Simulation summary

* the reaction HCOOH* → COOH* + H* on Ru(0001) precovered with 3.1 Me-amd per nm², 1.59 nm² cell, Me-amd: N,N'-dimethylacetamidinate: rev-vdW-DF2 (remark: this method missed its lab check on clean surfaces' barriers; it binds differently on the clean surface; the clean surface's cell may differ in width) energy of the transition state less that on the clean surface, both relative to the gas 0.51 eV
* the reaction H2O* + O* → 2 OH* on Si-terminated Mo3Si(110) precovered with 11.8 O per nm², 1.35 nm² cell: rev-vdW-DF2 (remark: this method missed its lab check on clean surfaces' barriers; the layer has a lower arrangement that the search missed; the surface itself rearranges; the layer rearranges into a higher form than its reference, and a lower one may exist; the top lies below the separated reactants or products) energy of the transition state less that on the clean surface, both relative to the gas -0.19 eV
* reaction of adsorbed Mo(CH2CHCHCH2)3 with adsorbed O to give adsorbed Mo(CH2CHCHCH2)2(CH2CHCCH2) and adsorbed OH on Mo(110) pre-covered with 9.1 O atoms per nm², 1.75 nm² cell: RPBE//rev-vdW-DF2 (remark: the clean surface's cell may differ in width) energy of the transition state less that on the clean surface, both relative to the gas 3.41 eV
* the reaction Ni(iPr-dad)2* → Ni(CH3CH(CH3)NCHCHNC(CH3)CH3)(iPr-dad)* + H* on Al/Ni-terminated NiAl(110) precovered with 8.5 H per nm², 1.64 nm² cell, iPr-dad: 1,4-diisopropyl-1,4-diazabutadiene: RPBE//rev-vdW-DF2 energy of the transition state less that on the clean surface, both relative to the gas 0.62 eV
* reaction Rh(EtCp)(cod)* + O* → Rh(cyclo[C(CHCH3)CHCHCHCH])(cod)* + OH* on Rh(211) precovered with 7.9 O per nm², 1.78 nm² cell, cod: 1,5-cyclooctadiene: RPBE//rev-vdW-DF2 (remark: the layer rearranges into a higher form than its reference, and a lower one may exist; it binds differently on the clean surface; the clean surface's cell may differ in width) energy of the transition state less that on the clean surface, both relative to the gas 1.72 eV
* Ir(211) surface step NH3(a) → NH2(a) + H(a) (1.6 MeCp/nm² preadsorbed), 1.82 nm² cell: r²SCAN+rVV10//rev-vdW-DF2 (remark: the same calculation in rev-vdW-DF2 missed its lab check on clean surfaces' barriers; the clean surface's cell may differ in width) energy of the transition state less that on the clean surface, both relative to the gas 0.39 eV
* reaction Ti(CH3)2Cp2* → Ti(CH2)(CH3)Cp2* + H* on Si-terminated C54-TiSi2(111) precovered with 17.6 Ti per nm², 1.82 nm² cell: rev-vdW-DF2 (remark: this method missed its lab check on clean surfaces' barriers; the program warned about an electronic state; it binds differently on the clean surface) energy of the transition state less that on the clean surface, both relative to the gas -2.39 eV
* the reaction Ni(tmeda)Cl2* → Ni(tmeda)Cl* + Cl* on Ni/Si-terminated NiSi(111) precovered with 2.6 H per nm², 1.54 nm² cell, tmeda: tetramethylethylenediamine: optB88-vdW//rev-vdW-DF2 (remark: the same calculation in rev-vdW-DF2 missed its lab check on clean surfaces' barriers; it binds differently on the clean surface) energy of the transition state less that on the clean surface, both relative to the gas 0.43 eV
* the reaction SiHCl3* → SiHCl2* + Cl* on Si-terminated tetragonal MoSi2(112) precovered with 4.0 PF3 per nm², 1.24 nm² cell: r²SCAN+rVV10//rev-vdW-DF2 (remark: the same calculation in rev-vdW-DF2 missed its lab check on clean surfaces' barriers; the layer has a lower arrangement that the search missed; the search may have missed a lower arrangement of the layer; only an estimate, as no saddle converged; it binds differently on the clean surface) energy of the transition state less that on the clean surface, both relative to the gas -0.07 eV